Computed values

CH2F2/H/Si0.5Ge0.5(100)-(2×1) with 1 ML H, i.e. one H per surface dimer atom, molecular adsorption, coverage 0.82 nm⁻² by r²SCAN+rVV10 (remark: one random arrangement of the alloy) -> net Bader charge on the adsorbate -0.03 e, vacuum level shift on adsorption -0.19 eV
CH2C(O)CHCC_ads on ruthenium (10-11) by rev-vdW-DF2 -> net Bader charge on the adsorbate -1.28 e, work function change on adsorption (one adsorbate per 0.93 nm²) -0.25 eV, highest harmonic wavenumber of the adsorbate 3055 cm-1
atomic P adsorbed on Al-terminated RuAl(100) by rev-vdW-DF2 -> net Bader charge on the adsorbate -1.75 e, work function change on adsorption (one adsorbate per 1.07 nm²) 0.50 eV, highest harmonic wavenumber of the adsorbate 255 cm-1
Hacac(enol)/clean In0.5Ga0.5As(110) adsorption system, molecular adsorption, coverage 0.69 nm⁻² by r²SCAN+rVV10 (remark: the alloy is an ordered stand-in) -> net Bader charge on the adsorbate -0.02 e, vacuum level shift on adsorption -1.04 eV
SiH4 adsorbate on a bare m-WO3(001) slab, molecular adsorption, coverage 0.92 nm⁻² by r²SCAN+rVV10 (remark: at best metastable, as a reacted form is lower in r2SCAN+rVV10) -> net Bader charge on the adsorbate 0.07 e, vacuum level shift on adsorption -0.37 eV
Ni(CO)4 adsorbed on the clean NiAl(110) surface, molecular adsorption, coverage 1.08 nm⁻² by r²SCAN+rVV10 (remark: partly dissociated, with a bond stretched by over 18%; at best metastable, as a reacted form is lower in r2SCAN+rVV10) -> net Bader charge on the adsorbate -0.93 e, work function change on adsorption 0.18 eV
WF6 on bare C-type (bixbyite) Y2O3(111), molecular adsorption, coverage 0.52 nm⁻² by r²SCAN+rVV10 -> net Bader charge on the adsorbate -0.56 e, vacuum level shift on adsorption 0.74 eV
CHOH adsorbed on Mo(110) with a precoverage of 2.7 CH2CHCH2 nm⁻², simulation cell of 1.12 nm² in the surface plane by rev-vdW-DF2 (remark: an adsorbed state may be short-lived) -> net Bader charge on the adsorbate -0.82 e, work function change on adsorption -0.08 eV, highest harmonic wavenumber of the adsorbate 3547 cm-1
CH2C adsorbed on Si-terminated C49-TiSi2(021) (axes a < c < b) by rev-vdW-DF2 -> net Bader charge on the adsorbate -2.15 e, work function change on adsorption (one adsorbate per 1.36 nm²) -0.17 eV, highest harmonic wavenumber of the adsorbate 3030 cm-1
aniline/Al(111) adsorption system with a clean substrate surface, molecular adsorption, coverage 0.91 nm⁻² by r²SCAN+rVV10 (remark: some Bader basins are ill defined) -> net Bader charge on the adsorbate -0.10 e
HCl precursor or reactant on an unpassivated β-Si3N4(10-10) surface, molecular adsorption, coverage 0.76 nm⁻² by r²SCAN+rVV10 (remark: at best metastable, as a reacted form is lower in r2SCAN+rVV10) -> net Bader charge on the adsorbate 0.06 e, vacuum level shift on adsorption -0.62 eV
BuNH2 adsorbed on amorphous Al2O3 with 7.2 OH per nm², coverage 0.90 per nm², intact by r²SCAN+rVV10 (remark: one small patch, and a learned potential made the glass; the surface is metastable, as it has a lower form) -> net Bader charge on the adsorbate 0.03 e, vacuum level shift on adsorption -0.74 eV
Ta(NMe2)5 adsorbed on a free monolayer of MoS2, molecular adsorption, coverage 0.72 nm⁻² by r²SCAN+rVV10 -> net Bader charge on the adsorbate 0.04 e, vacuum level shift on adsorption -0.45 eV
iPr-amd adsorbed on Co/Si-terminated CoSi2(110), iPr-amd: N,N'-diisopropylacetamidinate by rev-vdW-DF2 -> net Bader charge on the adsorbate -0.66 e, work function change on adsorption (one adsorbate per 1.62 nm²) -0.94 eV, highest harmonic wavenumber of the adsorbate 3123 cm-1
SiHN(C(CH3)(NCH3))(CH3) adsorbed on Si-terminated IrSi(011) (axes b < a < c) by rev-vdW-DF2 -> net Bader charge on the adsorbate 0.65 e, work function change on adsorption (one adsorbate per 1.57 nm²) -1.22 eV, highest harmonic wavenumber of the adsorbate 3084 cm-1
adsorbed Al(CH3) on Al/Rh-terminated RhAl(110) by rev-vdW-DF2 -> net Bader charge on the adsorbate 1.07 e, work function change on adsorption (one adsorbate per 1.01 nm²) -0.30 eV, highest harmonic wavenumber of the adsorbate 3017 cm-1
N2H4/NiSi(010), clean surface, Pnma setting (b shortest), molecular adsorption, coverage 0.89 nm⁻² by r²SCAN+rVV10 (remark: the thin slab distorts; the surface is metastable, as it has a lower form; at best metastable, as a reacted form is lower in r2SCAN+rVV10) -> net Bader charge on the adsorbate -0.06 e, work function change on adsorption -0.43 eV
Al(CH3)_ads on platinum (111) by rev-vdW-DF2 -> net Bader charge on the adsorbate 1.44 e, work function change on adsorption (one adsorbate per 1.29 nm²) -0.45 eV, highest harmonic wavenumber of the adsorbate 3030 cm-1
Al(Me-amd)Cl adsorbed on Al/Ir-terminated IrAl(110), Me-amd: N,N'-dimethylacetamidinate by rev-vdW-DF2 -> net Bader charge on the adsorbate 0.53 e, work function change on adsorption (one adsorbate per 1.02 nm²) -0.95 eV, highest harmonic wavenumber of the adsorbate 3058 cm-1
NH on amorphous SiO2 with 4.1 OH/nm², molecular adsorption, coverage 0.69 nm⁻² by r²SCAN+rVV10 (remark: one small patch, and a learned potential made the glass; the surface is metastable, as it has a lower form; at best metastable, as a reacted form is lower in r2SCAN+rVV10) -> net Bader charge on the adsorbate 0.01 e, vacuum level shift on adsorption -0.14 eV, magnitude of the adsorbate's Hirshfeld spin moment 1.92 μB
TaNF4 adsorbed on N-terminated ε-TaN(10-11) by rev-vdW-DF2 -> net Bader charge on the adsorbate -1.47 e, work function change on adsorption (one adsorbate per 1.12 nm²) 1.00 eV, highest harmonic wavenumber of the adsorbate 855 cm-1
AlCl3 on the unpassivated, W-terminated (0001) surface of WC, molecular adsorption, coverage 1.14 nm⁻² by r²SCAN+rVV10 (remark: at best metastable, as a reacted form is lower in r2SCAN+rVV10) -> net Bader charge on the adsorbate -0.51 e, work function change on adsorption -0.09 eV
SiClN(C(CH3)(NCH3))(CH3) adsorbed on Si-terminated MnP-type RhSi(011) (axes b < a < c) by rev-vdW-DF2 -> net Bader charge on the adsorbate 0.21 e, work function change on adsorption (one adsorbate per 1.58 nm²) -1.05 eV, highest harmonic wavenumber of the adsorbate 3086 cm-1
adsorbed CNH on Co/Si-terminated CoSi(100) by rev-vdW-DF2 -> net Bader charge on the adsorbate -0.16 e, work function change on adsorption (one adsorbate per 1.17 nm²) -0.48 eV, highest harmonic wavenumber of the adsorbate 3623 cm-1
TiCl4 precursor or reactant on an unpassivated β-Ga2O3(010) surface, molecular adsorption, coverage 0.73 nm⁻² by r²SCAN+rVV10 (remark: partly dissociated, with a bond stretched by over 18%; the surface is metastable, as it has a lower form; a bond of the surface opens) -> net Bader charge on the adsorbate -0.01 e, vacuum level shift on adsorption 0.34 eV
cyclo[CH(SiI2)CHCHCHCH]* on Ni-terminated δ-Ni2Si(100) (b < a < c setting) by rev-vdW-DF2 -> net Bader charge on the adsorbate -0.25 e, work function change on adsorption (one adsorbate per 1.05 nm²) -0.34 eV, highest harmonic wavenumber of the adsorbate 3064 cm-1
Ti(NH3)Cp adsorbed on N/Ti-terminated TiN(100) by rev-vdW-DF2 -> net Bader charge on the adsorbate 0.43 e, work function change on adsorption (one adsorbate per 1.07 nm²) -0.46 eV, highest harmonic wavenumber of the adsorbate 3380 cm-1
SiH(NMe2)3 adsorbed on hydroxylated hexagonal La2O3(0001), with 10.0 OH per nm², molecular adsorption, coverage 0.83 nm⁻² by r²SCAN+rVV10 (remark: one of several forms of this termination; the surface is metastable, as it has a lower form) -> net Bader charge on the adsorbate 0.05 e, vacuum level shift on adsorption 0.53 eV
SiClCH2CHCH2 adsorbed on the Si-terminated NiSi2(111) surface by rev-vdW-DF2 -> net Bader charge on the adsorbate -1.00 e, work function change on adsorption (one adsorbate per 1.15 nm²) -0.18 eV, highest harmonic wavenumber of the adsorbate 2974 cm-1
AlMe2Cl on Cl-terminated Ge(100)-(2×1) with one Cl per dimer atom, molecular adsorption, coverage 0.78 nm⁻² by r²SCAN+rVV10 (remark: at best metastable, as a reacted form is lower in r2SCAN+rVV10) -> net Bader charge on the adsorbate 0.04 e, vacuum level shift on adsorption -0.21 eV
RuCp2 adsorbed on Si(111), with one CH3 on each top Si atom, molecular adsorption, coverage 0.87 nm⁻² by r²SCAN+rVV10 -> net Bader charge on the adsorbate -0.01 e, vacuum level shift on adsorption -0.06 eV
Si(OEt)4 adsorbed on bare Co(0001), molecular adsorption, coverage 0.68 nm⁻² by r²SCAN+rVV10 -> net Bader charge on the adsorbate -0.08 e, work function change on adsorption -1.74 eV, magnitude of the adsorbate's Hirshfeld spin moment 0.12 μB